Computed values

W2C (space group P-31m), N trapped at a vacancy of W, N next to 5 W and 2 C by PBEsol on rescaled r2SCAN geometries (remark: not checked against measurements; the lowest interstitial has a host atom off its site, which may take a high barrier to reach; in the undisturbed crystal it would dissolve less, bind to vacancies more strongly and perhaps move faster) => binding energy of interstitial N to the vacancy (positive if they attract, without zero-point energy) 0.91 eV, binding energy of interstitial N to the vacancy (positive if they attract, with zero-point energy from r2SCAN) 0.90 eV
Os (space group No. 194), N bound to a monovacancy, N at a site neighboring 3 Os by r²SCAN (remark: not checked against measurements) => binding energy of interstitial N to the vacancy (positive if they attract, without zero-point energy) 2.19 eV, binding energy of interstitial N to the vacancy (positive if they attract, with zero-point energy) 2.24 eV